First-principles data

Ag1 O6 Sc1 Si2 in C2/c, at T = 300 K
functional: r2SCAN meta-GGA
median group velocity of heat-carrying phonons along the direction of lowest thermal conductivity: 1.6 km/s
median lifetime of the phonons responsible for heat conduction along the hardest heat-flow direction: 3.6 ps

La2 O1 S2 in Cmc2₁, at T = 300 K
functional: r2SCAN meta-GGA
median v_g of heat-carrying phonons along the κ_max direction: 2.1 km/s
median heat-carrier lifetime in the most thermally conductive direction: 6.7 ps

Ni1 O6 Sr1 Te1 in P312, at T = 300 K
functional: r2SCAN+U
median group velocity of heat-carrying phonons along the direction of lowest thermal conductivity: 2.0 km/s
median lifetime of the phonons responsible for heat conduction along the hardest heat-flow direction: 14 ps

CdCl2-type NiI₂, at T = 600 K
functional: r2SCAN+U+rVV10
median group velocity of heat-carrying phonons along the direction of lowest thermal conductivity: 1.1 km/s
median lifetime of the phonons responsible for heat conduction along the hardest heat-flow direction: 16 ps